Computed values

We ran Boltzmann equation in r2SCAN+rVV10 on Sr₄Dy₄AgCu₂AuTe₆Se₆ [Pm, No. 6] (temperature: 300) and found that its average lattice thermal conductivity at room temperature from the Boltzmann transport equation with r2SCAN is 0.69 W m⁻¹ K⁻¹, its r2SCAN BTE phonon thermal conductivity κph in the direction of poorest heat conduction at room temperature is 0.52 W m⁻¹ K⁻¹, its κph anisotropy ratio (max/min, 300 K, r2SCAN-BTE) is 1.81, its mean relative phonon linewidth at room temperature (dispersion-corrected r2SCAN) is 4.4 % and its coherence fraction κC/(κP + κC) at room temperature in vdW-corrected r2SCAN is 29 %.

We ran DD-r2SCANH with spin-orbit coupling on Al₂BiP [I4̄2d, No. 122] and found that its DD-r²SCANH direct–fundamental gap difference Eg,dir − Eg is 0.00 eV.

We ran DFT-r2SCAN on Ag₅Zn₄Al [R3̄m, No. 166] and found that its E_f is 0.0 eV/atom.

When Li2PbMg3O6 [C2/m] is calculated with DFT-r2SCAN, the E_f is -2.3 eV/atom.